Calculated properties

r2SCAN meta-GGA predicts that RuCoNiPdSi₈ [R3m] has a heat of formation of -0.3 eV/atom. DFT-LDA gives SrLaGe₄ [P6/mmm] a heat of formation of -0.6 eV/atom. DFT-LDA predicts that a sheet of Bi3SbTe6 [Pm] (1 layer) (remark: doubtful: it includes the strain energy of another functional's geometry) has a heat of formation of -0.1 eV/atom. rev-vdW-DF2 gives ordered PtS₀.₂₅SeTe₀.₇₅ [Pm] a heat of formation of -0.1 eV/atom. vdW-DF-cx predicts that a 2D form of HfSeS (remark: doubtful: it includes the strain energy of another functional's geometry) has a heat of formation of -1.5 eV/atom. r2SCAN meta-GGA predicts that Fe₃Ni₄ [R3̄m] (remark: doubtful: it includes the strain energy of another functional's geometry) has a heat of formation of 0.0 eV/atom. AM05 predicts that cubic BAs (remark: doubtful: it includes the strain energy of another functional's geometry) has a heat of formation of 0.0 eV/atom. PET-OMat-S (machine-learned potential) gives ordered Cs₀.₂₅K₀.₇₅Cl [R3̄m] a heat of formation of -2.1 eV/atom. revTPSS gives In₅GaSb₆ [Pm] (remark: doubtful: it includes the strain energy of another functional's geometry) a heat of formation of 0.0 eV/atom. r2SCAN meta-GGA predicts that fluorite-type CoSi₂ [Fm3̄m] has a heat of formation of -0.4 eV/atom. In the lab, it shows a formation enthalpy of -24.6 kcal/mol (298 K). r2SCAN meta-GGA gives LiBiO₃ [R3̄c] (remark: doubtful: it includes the strain energy of another functional's geometry) a heat of formation of -1.3 eV/atom. PET-OMat-S (machine-learned potential) predicts that a sheet of 1T-HfS2 [P-3m1] (1 layer) (remark: doubtful: it includes the strain energy of another functional's geometry) has a heat of formation of -1.6 eV/atom. MACE-MPA-0 (machine-learned potential) gives K4ZnCSe [R3m] a heat of formation of 0.0 eV/atom. rev-vdW-DF2 gives LiInSe₂ [Pna2₁] (remark: doubtful: it includes the strain energy of another functional's geometry) a heat of formation of -0.9 eV/atom. BLYP+D3 predicts that a 2D form of Sb₂Se₃ [Pnma] (1-layer slab) has a heat of formation of -0.1 eV/atom. DFT-LDA gives BiSbTe₃ [R3m] (remark: doubtful: it includes the strain energy of another functional's geometry) a heat of formation of -0.2 eV/atom.